Simulation summary

Ti3WAl2C2 (space group P3m1), Mo substituting for Ti (site 2 of 3), 1 in 12 / BEEF-vdW / density of states within about 0.4 eV of the Fermi level 0.438 states/eV per atom
ZrMoSe$_3$Te (space group P3m1) / r2SCAN+rVV10 / density of states within about 0.4 eV of the Fermi level 0.371 states/eV per atom
hexagonal TaB$_2$, point defect Ce$_{\mathrm{Ta}}$, 25% Ce-doped / SOGGA / density of states within about 0.4 eV of the Fermi level 0.398 states/eV per atom
Hf$_2$CrIn (space group P4/mmm) / r2SCAN+SOC / density of states within about 0.4 eV of the Fermi level 0.648 states/eV per atom
Ir$_4$Ni (space group R-3m) / PBEsol / density of states within about 0.4 eV of the Fermi level 1.152 states/eV per atom
Hf$_2$Mn$_3$Fe (space group P6$_3$/mmc) / PBEsol / density of states within about 0.4 eV of the Fermi level 1.147 states/eV per atom / spin polarisation near the Fermi level 4.41 % / shear modulus (Hill average) 66.22 GPa / Young's modulus (Hill average) 176.5 GPa / elastic constant C11 224.0 GPa / elastic constant C12 111.2 GPa
Pd$_5$Se$_2$ (space group C2/c) / PBEsol / density of states within about 0.4 eV of the Fermi level 0.653 states/eV per atom / shear modulus (Hill average) 28.79 GPa / Young's modulus (Hill average) 81.21 GPa / Poisson's ratio (Hill average) 0.410 / longitudinal speed of sound in a polycrystal 4.284 km/s / transverse speed of sound in a polycrystal 1.669 km/s
Hf$_3$Zr$_2$C$_3$N$_2$ (space group Cm) / r2SCAN+SOC (remark: doubtful: the k-mesh, or the interpolation on it, may be too coarse) / density of states within about 0.4 eV of the Fermi level 0.210 states/eV per atom
Ti$_3$In$_2$Se$_6$ (space group C2/m) / r2SCAN / density of states within about 0.4 eV of the Fermi level 0.630 states/eV per atom
Si$_2$CGe (space group Pmc2$_1$) / PBEsol / density of states within about 0.4 eV of the Fermi level 0.126 states/eV per atom
Zr$_3$Rh$_2$AuAl$_3$ (space group P-62m) / rMS-RPBEl / density of states within about 0.4 eV of the Fermi level 0.414 states/eV per atom
Ta$_6$InSn (space group Pm-3) / optB88-vdW / density of states within about 0.4 eV of the Fermi level 1.159 states/eV per atom
ScIrO$_4$ (space group P2$_1$/c) / PBEsol / density of states within about 0.4 eV of the Fermi level 0.575 states/eV per atom
Ca$_2$Ru$_2$O$_7$ (space group I4$_1$/amd), point defect S$_{\mathrm{O}}$ (next to 4 Ca), sublattice concentration 1/28 / PBEsol / density of states within about 0.4 eV of the Fermi level 0.559 states/eV per atom
L12 Pt3In (space group Pm-3m) / LDA / density of states within about 0.4 eV of the Fermi level 0.720 states/eV per atom
Zr$_3$Pd$_4$ (space group R-3), point defect Li$_{\mathrm{Pd}}$ (site 2 of 3), sublattice concentration 1/16 / PBEsol / density of states within about 0.4 eV of the Fermi level 0.783 states/eV per atom
Zr$_5$Pb$_3$Se (space group P6$_3$/mcm) / MS1 / density of states within about 0.4 eV of the Fermi level 0.487 states/eV per atom
Ru$_2$NiCuAl$_4$ (space group Cm), point defect Co$_{\mathrm{Ni}}$, sublattice concentration 1/4 / r2SCAN / density of states within about 0.4 eV of the Fermi level 0.348 states/eV per atom
CaSc$_2$Pd$_2$ (space group P4/mbm) / mBEEF / density of states within about 0.4 eV of the Fermi level 0.780 states/eV per atom
TiNbMnRu (space group P4mm), point defect Re$_{\mathrm{Mn}}$, sublattice concentration 1/8 / HSE12s / density of states within about 0.4 eV of the Fermi level 0.233 states/eV per atom
AgCuSbS4 (space group Imma), neutral Sb-on-Cu antisite, 28-atom cell / r2SCAN / density of states within about 0.4 eV of the Fermi level 0.438 states/eV per atom
SrCu$_3$Ge$_2$ (space group P6$_3$/mmc) / r2SCAN / density of states within about 0.4 eV of the Fermi level 0.379 states/eV per atom
Cu$_6$ZnO$_8$ (space group I4/mmm), point defect P$_{\mathrm{O}}$, sublattice concentration 1/16 / r2SCAN / density of states within about 0.4 eV of the Fermi level 0.391 states/eV per atom
ZrIrGa$_5$ (space group P4/mmm), point defect Ir$_{\mathrm{Ga}}^{0}$ (12-fold site), periodic cell with 28 atoms / PBEsol / density of states within about 0.4 eV of the Fermi level 0.299 states/eV per atom
Mg5Pd2Cu (space group Pbam), Al substituting for Mg (13-fold site), 1 in 20 / HSE06 / density of states within about 0.4 eV of the Fermi level 0.288 states/eV per atom
Nb3 Re1 Se8 (space group #8) / rVV10 / density of states within about 0.4 eV of the Fermi level 0.442 states/eV per atom / spin polarisation near the Fermi level -1.04 % / largest spin moment on one atom 0.295 μB
Cu2Sb-type MnAlGe (space group P4/nmm), point defect Si$_{\mathrm{Mn}}$, 25% Si-doped / r2SCAN / density of states within about 0.4 eV of the Fermi level 0.407 states/eV per atom / spin polarisation near the Fermi level -13.28 % / net spin moment of the cell 7.319 μB / largest spin moment on one atom 2.858 μB
ZrSi2 (space group C2/c) / MS-B86bl / density of states within about 0.4 eV of the Fermi level 0.257 states/eV per atom
Ru$_4$BeSn$_7$ (space group Imma), pair in the far arrangement / HSE06 / density of states within about 0.4 eV of the Fermi level 0.458 states/eV per atom
V6PtAl (space group Pm-3), neutral Al-on-Pt antisite, 32-atom cell / HISS / density of states within about 0.4 eV of the Fermi level 0.755 states/eV per atom
Hf$_5$Ge$_3$ (space group P6$_3$/mcm), point defect Sb$_{\mathrm{Ge}}$, sublattice concentration 1/12 / HSE12s / density of states within about 0.4 eV of the Fermi level 0.413 states/eV per atom
La$_2$SbTe$_3$ (space group P4/nmm) / HSE06 (remark: doubtful) / density of states within about 0.4 eV of the Fermi level 0.168 states/eV per atom